formula & symmetry & functional & N(EF) with SOC [per eV per atom] & E_coh with spin-orbit coupling [eV/atom] \\
\hline
monoclinic NaCuOsO5 & C2/c, monoclinic & r²SCAN & 0.05 & 4.50 \\